Q: What does optB86b-vdW give for Pb2CdSn3Te6 in #123 (remark: doubtful)?
A: The isotropic shear modulus μ (Hill approximation) is 24.66 GPa, the Hill-averaged Young's modulus is 62.45 GPa, the second-order elastic constant C11 is 75.40 GPa, the second-order elastic constant C12 is 46.29 GPa, the second-order elastic constant C13 is 10.22 GPa and the second-order elastic constant C33 is 116.6 GPa.